Computed values

## CoNiTi2O6 (No. 146)
r²SCAN+rVV10 results
remark: not the ground state; doubtful: it includes the strain energy of another functional's geometry
E_mix (ref. NiTiO3 and CoTiO3, both R-3): 3.230 meV per atom